Calculated properties

Crystal & Space group & Case & Method & Remark & E$_{f}$ [eV] \\
\hline
PbC$_{4}$O$_{4}$ & I4$_{1}$/amd & neutral V$_\text{C}$ center (3-fold site), 36-atom host supercell, chemical potentials taken from the elemental phases & LDA & doubtful: it includes the strain energy of another functional's geometry & 1.56 \\
Ta$_{2}$Pd$_{9}$Te & P4/mmm & neutral Pd$_\text{Ta}$ center, 24-atom host supercell, chemical potentials taken from the elemental phases & HSE06 & doubtful: it includes the strain energy of another functional's geometry & 1.20 \\